Computed values

Task: estimate the harmonic transition-state theory on RPBE//rev-vdW-DF2 result for the reaction Ta(CH3)3* → Ta(CH3)2* + CH3* on N-terminated ε-TaN(10-11).
Answer: lg(k_fwd/s⁻¹) at 200 °C 10.1, lg(k_fwd/s⁻¹) at 300 °C 10.6, lg(k_fwd/s⁻¹) at 400 °C 10.9 and base-10 logarithm of the per-site reverse rate constant in s⁻¹ at 300 °C and unit coverages 5.2

Task: estimate the harmonic transition-state theory on rev-vdW-DF2 result for the surface reaction SiH₂CH₂CHCH₂(a) → CH₂CHCH₂(a) + SiH₂(a) over Si-terminated IrSi(011) (axes b < a < c) (remark: this method missed its lab check on barriers).
Answer: lg(k_fwd/s⁻¹) at 200 °C 6.4, lg(k_fwd/s⁻¹) at 300 °C 7.8, lg(k_fwd/s⁻¹) at 400 °C 8.8 and base-10 logarithm of the per-site reverse rate constant in s⁻¹ at 300 °C and unit coverages 6.4